When BaCaZnTe3 (space group Pnma) is calculated with DFT-r2SCAN, the shear modulus is 17 GPa and the Young's modulus is 42 GPa.

We ran DFT-r2SCAN on Rb6Sn2O7 (space group P2_1) and found that its shear modulus is 13 GPa and its Young's modulus is 34 GPa.

We ran r2SCAN+U on Cu2Pd3O5 (space group P4_2/m) and found that its shear modulus is 39 GPa and its Young's modulus is 109 GPa.

When LuBi3O6 (space group Ia-3) is calculated with DFT-r2SCAN, the shear modulus is 11 GPa and the Young's modulus is 31 GPa.

We ran r2SCAN+rVV10 on MoAsTe2 (space group P-3m1) and found that its shear modulus is 27 GPa and its Young's modulus is 65 GPa.

When Sc2CuN (space group P4/nmm) is calculated with DFT-r2SCAN, the shear modulus is 86 GPa and the Young's modulus is 214 GPa.

We ran DFT-r2SCAN on Ni3Be2Si4 (space group Imm2) and found that its shear modulus is 47 GPa and its Young's modulus is 129 GPa.

We ran DFT-r2SCAN on η-Hf3N2 and found that its shear modulus is 152 GPa and its Young's modulus is 371 GPa.

We ran r2SCAN+rVV10 on AgAlSnSe4 (space group I-4) and found that its shear modulus is 16 GPa and its Young's modulus is 41 GPa.

When LaIr3B2 (space group P6/mmm) is calculated with DFT-r2SCAN, the shear modulus is 114 GPa and the Young's modulus is 296 GPa.

When In2SnSb2Te2 (space group R-3m) (spin-paired calculation) is calculated with DFT-r2SCAN, the shear modulus is 24.2 GPa and the Young's modulus is 59.3 GPa.

We ran DFT-r2SCAN on LiMn2Te3 (space group Imm2) and found that its shear modulus is 5 GPa and its Young's modulus is 14 GPa.

When Hf2O3Se (space group P2_1) is calculated with r2SCAN+rVV10, the shear modulus is 49 GPa and the Young's modulus is 131 GPa.

When SrLaZnTl (space group P-1) is calculated with DFT-r2SCAN, the shear modulus is 18 GPa and the Young's modulus is 44 GPa.

When MgGeTeO6 (space group P312) is calculated with DFT-r2SCAN, the shear modulus is 148 GPa and the Young's modulus is 361 GPa.

When LaBiBr6 (space group P-6) is calculated with DFT-r2SCAN, the shear modulus is 8 GPa and the Young's modulus is 22 GPa.

When Tl2GeTe3 (space group Pnma) is calculated with DFT-r2SCAN, the shear modulus is 8 GPa and the Young's modulus is 22 GPa.

When NiPd3O8 (space group C2/m) is calculated with DFT-r2SCAN, the shear modulus is 100 GPa and the Young's modulus is 260 GPa.

We ran r2SCAN+U on K4ZnMnV4O14 (space group P4_2/m) and found that its shear modulus is 17 GPa and its Young's modulus is 43 GPa.

When HfTa4WAs6 (space group P3m1) is calculated with DFT-r2SCAN, the shear modulus is 112 GPa and the Young's modulus is 277 GPa.

We ran r2SCAN+rVV10 on K6Na2LiSb3Se6S6 (space group Fmm2) and found that its shear modulus is 9.4 GPa and its Young's modulus is 24.7 GPa.

When pyrophanite (manganese titanate) is calculated with r2SCAN+U, the shear modulus is 69 GPa and the Young's modulus is 183 GPa.

When Li2ScAg11B4 (space group P-3m1) is calculated with DFT-PBEsol, the shear modulus is 40 GPa and the Young's modulus is 105 GPa.

We ran r2SCAN+rVV10 on AgInSnSe4 (space group I-4) and found that its shear modulus is 15 GPa and its Young's modulus is 40 GPa.

When La2MoO6 (space group I41/acd) is calculated with DFT-r2SCAN, the shear modulus is 48 GPa and the Young's modulus is 125 GPa.

When Tl3Cu5O4 (space group P21/c) is calculated with r2SCAN+U, the shear modulus is 6 GPa and the Young's modulus is 18 GPa.

We ran DFT-r2SCAN on Tb3PS2 (space group Immm) and found that its shear modulus is 60 GPa and its Young's modulus is 149 GPa.

When HgCdP4 (space group Pc) is calculated with r2SCAN+rVV10, the shear modulus is 31 GPa and the Young's modulus is 80 GPa.

We ran DFT-r2SCAN on NaCuIn2Te4 (space group I-4) and found that its shear modulus is 11 GPa and its Young's modulus is 30 GPa.

When Ga2Ge2O7 (space group P2/m) is calculated with DFT-r2SCAN, the shear modulus is 101 GPa and the Young's modulus is 258 GPa.

When Cu2GaAlO4 (space group P-3m1) is calculated with r2SCAN+U, the shear modulus is 72 GPa and the Young's modulus is 189 GPa.

We ran DFT-r2SCAN on Zr3Nb2Ir3 (space group P6_3/mcm) and found that its shear modulus is 70 GPa and its Young's modulus is 187 GPa.